Simulation summary

With MACE-MPA-0+D3(BJ) (machine-learned potential), we obtain for an indium-on-germanium substitution in γ-GeMg2O4 (site fraction 1/8) a substitution energy of 1.44 eV. Calculations on a bismuth-on-tellurium substitution (site 6 of 6) in monoclinic ordered BeHg0.5Zn1.5Te3 in Cm (site fraction 1/18) with AM05 (remark: doubtful: it includes the strain energy of another functional's geometry) yield a substitution energy of 1.88 eV. With PET-MAD-S 1.6 (machine-learned potential), we obtain for a molybdenum-on-niobium substitution (site 3 of 3) in monoclinic C6Nb3V2W in Pm (site fraction 1/6) a substitution energy of 1.56 eV. Calculations on a silver-on-lead substitution in tetragonal Pb2Pt in I4/mcm (site fraction 1/16) with WC (remark: doubtful: it includes the strain energy of another functional's geometry) yield a substitution energy of 0.42 eV. With DFT (PBEsol), we obtain for a carbon-on-nitrogen substitution in rhombohedral InNTi2 in R3m (site fraction 1/7) a substitution energy of 1.68 eV. With r2SCAN+rVV10, we obtain for a calcium-on-titanium substitution in monoclinic ordered Zr0.5Ti0.5Te2 in P2/m (site fraction 1/4) a substitution energy of -0.28 eV. Calculations on Mg substituting for Ni in SrNiO3 in Pm-3m (1 in 8) with r2SCAN meta-GGA (remark: doubtful) yield a substitution energy of -2.80 eV. Calculations on In substituting for Sn in Y5Ga2Sn in Fmmm (1 in 4) with DFT (PBEsol) (remark: doubtful: it relaxed to a cell whose proportions differ from the given one's by over 8%) yield a substitution energy of 0.88 eV. Calculations on a sodium-on-titanium substitution in B11 AuTi (site fraction 1/16) with PET-MAD-S 1.6 (machine-learned potential) yield a substitution energy of 2.26 eV. With PET-OMAD-S (machine-learned potential), we obtain for a tellurium-on-arsenic substitution (site 5 of 6) in triclinic AlAs6B3Ga2 in P1 (site fraction 1/24) a substitution energy of 0.66 eV. With vdW-DF-C09, we obtain for a niobium-on-hafnium substitution (site 1 of 2) in monoclinic Hf2InTe4 in P2/m (site fraction 1/8) (remark: doubtful: it includes the strain energy of another functional's geometry) a substitution energy of 1.33 eV. Calculations on a zinc-on-platinum substitution in fluorite-type Al2Pt (site fraction 1/8) with HSE06 hybrid DFT yield a substitution energy of 2.83 eV.